At the rev-vdW-DF2//r2SCAN+rVV10 level, the reaction Hf* + 4 F* + 4 HCl(g) → Hf vacancy + HfCl4(g) + 4 HF(g) at a top Hf atom (originally bonded to 6 F; already out on the surface, 6.3 Å from its lattice site) on fluorine-terminated m-HfO₂(1̄11) with a F surface density of 18.3 nm⁻² (for a reconstructed variant of the surface, lateral cell area 1.31 nm²) (remark: r2SCAN+rVV10 missed its lab check on which materials etch; the surface has many rebuilt forms, and lower ones may exist; the surface is metastable, as it has a lower form) shows a net reaction energy per atom removed of 2.85 eV.